Calculated properties

Within PET-OMAD-S (machine-learned potential), GaInAg<sub>2</sub>SeTe<sub>3</sub> (P1) is found to have an incompressibility of 46 GPa. Within r2SCAN, AuCo<sub>7</sub> (Fm-3m) is found to have a volumetric mass density of 10.76 g cm⁻³, a ⟨d<sub>NN</sub>⟩ of 2.552 angstrom, a unit-cell edge length a of 7.219 angstrom and an average distance from the Au site to its 12 nearest neighbors of 2.552 angstrom.